{"formula": "Rb12Th6Se19", "sg": "P1", "xc": "r2SCAN+rVV10", "crystal density [g/cc]": 5.12, "energy relative to competing phases [meV atom⁻¹]": 21, "energy of cohesion [eV/atom]": 4.45}